DFT results

Crystal & Case & Theory & Remark & IP [eV] \\
\hline
molybdenum ditelluride & 2D form, two layers, parallel, Te over Te & PBE & - & 4.80 \\
tungsten dioxide & 2D form, two layers, turned 180°, O over W & PBE & - & 6.31 \\
titanium diselenide & 2D form & WC & - & 6.10 \\
cadmium fluoride & 2D form, two layers, turned 180°, F over Cd & LDA & doubtful & 8.81 \\
Ge$_{2}$Sb$_{2}$S$_{5}$ & 2D form, two layers, parallel, S over Sb & LDA & - & 5.68 \\
InS & sheet & MS2 & - & 6.60 \\
PtSSe & 2D form, two layers, turned 180°, Se over Se & PBE & doubtful & 5.92 \\
platinum disulfide & 2D form, two layers, parallel, S over Pt & r2SCAN & - & 6.14 \\
ordered In$_{0.5}$Ga$_{0.5}$S & 2D form, two layers, parallel, S over S & LDA & doubtful & 6.00 \\
WSeTe & 2D form, two layers, parallel, Te over Se & SCAN & doubtful & 5.46 \\
indium monotelluride & 2D form, two layers, turned 180°, Te over In & LDA & - & 5.09 \\
WSSe & 2D form, two layers, parallel, S over W & PBE & doubtful & 4.27 \\
molybdenum disulfide & 2D form, two layers, turned 180°, S over S & PBE+D3(BJ) & - & 5.69 \\
calcium chloride & 2D form, two layers, turned 180°, Cl over Cl & HSE06@PBE & - & 9.07 \\
SnSb2Se2Te2 & sheet & PBEsol+D3(BJ) & doubtful & 4.29 \\
SnSSe & sheet, two layers, turned 180°, Se over Se & LDA & doubtful & 6.45 \\
WSTe & 2D form, two layers, turned 180°, S over W & r2SCAN & doubtful & 3.10 \\
ordered In$_{0.5}$Ga$_{0.5}$S$_{0.5}$Se$_{0.5}$ & 2D form, two layers, turned 180°, S over Ga & PBE+D3(BJ) & doubtful & 5.29 \\
platinum diselenide & 2D form, two layers, parallel, Se over Se & PBE+D3(BJ) & - & 5.29 \\
BiSbSeTe$_{2}$ & 2D form, two layers, parallel, Te over Sb & HSE06 & doubtful & 5.02 \\
ordered AlTe$_{0.5}$Se$_{0.5}$ & 2D form, two layers, parallel, Se over Al & LDA & doubtful & 5.10 \\
ordered HfNI$_{0.5}$Br$_{0.5}$ & 2D form, two layers, turned 180°, I over Hf & AM05 & doubtful & 5.26 \\
tungsten disulfide & 2D form & RPBE & - & 5.58 \\
Ga2SeS & sheet, two layers, turned 180°, S over a hollow & LDA & doubtful & 5.60 \\
ZrS2 & sheet, two layers, parallel, S over a deeper S & LDA & - & 6.51 \\
ZrSeTe & 2D form, two layers, parallel, Te over Se & HSEsol & doubtful & 5.71 \\
cadmium chloride & 2D form, two layers, turned 180°, Cl over Cd & LDA & - & 7.99 \\
InSbSe2Te & sheet, two layers, parallel, Te over Se & PBE+D3(BJ) & doubtful & 5.62 \\
CoCl2 & sheet, two layers, parallel, Cl over a deeper Cl & rev-vdW-DF2 & - & 6.39 \\
GeScSbSe$_{4}$ & 2D form & PBE+D3(BJ) & doubtful & 4.93 \\
MoSSe & 2D form, two layers, turned 180°, S over a hollow & PBE+D3(BJ) & doubtful & 4.48 \\
HfSe2 & sheet, two layers, parallel, Se over a deeper Se & PBE+D3(BJ) & - & 5.45 \\